Computed values

Si₃As₄ (I4̄2m)
functional: r²SCAN
ε_elec from r2SCAN: 12.97

K₂Cu₂ThTe₄ (C2/m)
functional: r²SCAN
ε_elec from r2SCAN: 7.03

La4Ga6O15 (Ima2)
functional: r²SCAN
ε_elec from r2SCAN: 3.85

BaRh₂Si₉ (C2/c)
functional: r²SCAN
ε_elec from r2SCAN: 28.20

Ca₂ZnP₂ (Cmc2₁)
functional: r²SCAN
ε_elec from r2SCAN: 8.39

Ca₂Zn₂P₃ (C2/m)
functional: r²SCAN
ε_elec from r2SCAN: 10.02

Cd₂GeS₄ (I4̄2m)
functional: r²SCAN
ε_elec from r2SCAN: 5.06

Cu₂HgSiTe₃S (Cm)
functional: r²SCAN
ε_elec from r2SCAN: 12.22